DFT results

We ran DFT-r2SCAN on Mg-Zr codoped zincblende AlN with 16.7% and 16.7% of the cations replaced, respectively (0 GPa, Al₃₂Mg₈Zr₈N₄₈ quasirandom supercell, single configuration) (remark: not checked against measurements) and found that its energy relative to the wurtzite phase is 62.4 meV per formula unit.